Computed values

Mg₄As₂O₉ (space group P-3), ordered P-3 structure with 67% unlike-atom pairs; r2SCAN (remark: doubtful: it includes the strain energy of another functional's geometry); energy relative to the P-3c1 order with 50% unlike pairs: 63.71 meV/atom